Calculated properties

compound & symmetry & functional & result \\
\hline
tetragonal Mn2V3 & P4/mmm & r²SCAN & CIELAB lightness 76; CIELAB a* (+ red, − green) 0.00; colour coordinate b* 0.00; colour coordinate C* (CIELAB) 0.00 \\
Sr3Pt2Sn3 & C2/m & r²SCAN & resistivity–mean free path product along the worst axis 36.6 ×10⁻¹⁶ Ω m² \\
rhombohedral Cl8Cs5K3 & R-3m & r2SCAN+rVV10 & mean Bader atomic volume of cesium 39.0 Å^3; mean Bader atomic volume of potassium 22.7 Å^3; mean Bader atomic volume of chlorine 39.7 Å^3 \\
monoclinic AgBi2NbO6 & P21/c & r²SCAN & density-of-states mass of conduction electrons 0.54 mₑ; electron effective density of states (Nc) at 300 K 1e+19 cm⁻³; energy difference between the first and second conduction bands 0.53 eV; hole mass 1.2 mₑ; effective hole mass for density of states calculations 1.9 mₑ; valence band effective density of states N_v at 300 K 6.4e+19 cm⁻³ \\